Q: What does RPBE//rev-vdW-DF2 give for the net ALD cycle MoF5 (g) + 5/3 (CH3)3CNH2 (g) → Mo (s) + 5/3 CH3C(CH2)CH3 (g) + 5/6 N2 (g) + 5 HF (g) (remark: this method missed its lab check, putting depositions too far uphill)?
A: The electronic contribution to the reaction energy is 2.59 eV, the Gibbs reaction energy at 200 °C, all gases at 1 bar each is -0.92 eV, the Gibbs reaction energy at 300 °C, all gases at 1 bar each is -1.58 eV and the Gibbs reaction energy at 400 °C, all gases at 1 bar each is -2.24 eV.

Task: estimate the RPBE//rev-vdW-DF2 result for the reaction Ru(tmm)(CO)3(g) + 5/2 HCHO(g) → Ru(s) + 2 C2H4(g) + 11/2 CO(g) + 3/2 H2(g) (tmm: trimethylenemethane) (remark: this method missed its lab check, putting depositions too far uphill).
Answer: electronic contribution to the reaction energy 3.08 eV, Gibbs reaction energy at 200 °C, all gases at 1 bar each -1.22 eV, Gibbs reaction energy at 300 °C, all gases at 1 bar each -2.01 eV and Gibbs reaction energy at 400 °C, all gases at 1 bar each -2.79 eV